Formula, Space group, Theory, Remark, Energy of mixing from LaCd and YCd in the Pm-3m structure [meV/atom]
La2YCd3, P-3m1, SCAN, doubtful: it includes the strain energy of another functional's geometry, 18